DFT results

Formula  Symmetry  Case  Method  Remark  A_iso(⁶⁹Ga) [MHz]  ⁶⁹Ga anisotropic hyperfine parameter b (A∥ = a + 2b) [MHz]
hexagonal gallium nitride  -  Va_Ga–In_Ga complex, charge 0, spin 3/2, about Cs symmetry, nucleus: Ga with 4 N at 1.92 to 1.94 Å, 1.94 Å from the atom with the most spin, mean of 2 alike  hybrid DFT (HSE06)  the isotropic part lacks core polarization  -33.3  -0.32
beta-Ga2O3  C2/m  F on O's site next to Mg on Ga's site, charge +1, spin 1/2, on the O site with 3 Ga at a mean 1.91 Å and the Ga site with 6 O at a mean 2.00 Å, about C1 symmetry, nucleus: Ga with 4 O at 1.80 to 1.92 Å, 1.92 Å from the atom with the most spin  hybrid DFT (HSE06)  the isotropic part lacks core polarization  -76.3  2.21